First-principles data

## gas-phase dissociative ionization e⁻ + Rh(chd) → Rh + chd⁺ + 2 e⁻, chd: 1,3-cyclohexadiene
B2GP-PLYP-D3(BJ)//ωB97X-D3(BJ) results
remark: not checked against measurements; a ground state's spin is unsure; an atom's spin-orbit lowering may be too small
0 K thermochemical threshold energy: 10.16 eV

## gas-phase dissociative electron attachment e⁻ + SiMe3Et → SiMe3 + C2H5⁻
r2SCAN-D4//ωB97X-D3(BJ) results
remark: not checked against measurements
0 K thermochemical threshold energy: 3.84 eV